DFT results

face-centred cubic Rh(001) / N / face-centred cubic Rh(001) stack with N at 6.9 × 10¹⁴ cm⁻², stack order bottom → top, close-packed rows ∥ by DFT (PBEsol) (remark: the same calculation in r2SCAN missed its lab check; an idealized interface) => work of separation at the weakest cut 3.34 J m⁻²
Σ3 (111)[1-10] symmetric tilt grain boundary in diamond-cubic C by DFT (PBEsol) (remark: not checked against measurements) => work of separation, W_sep 11.20 J m⁻²
(21-32) twin boundary in hcp Ru by r2SCAN meta-GGA (remark: not checked against measurements) => work of separation, W_sep 4.93 J m⁻²
the (211) twin boundary in C54 TiSi2, with a the shortest axis and c the longest by DFT (PBEsol) (remark: not checked against measurements) => work of separation, W_sep 2.75 J m⁻²